DFT results

tetracalcium trialuminate (Ca4Al6O13) (space group #217); DFT-r2SCAN; dimensionless Fröhlich hole–LO-phonon coupling strength: 15; Frohlich parameter (electron): 2.4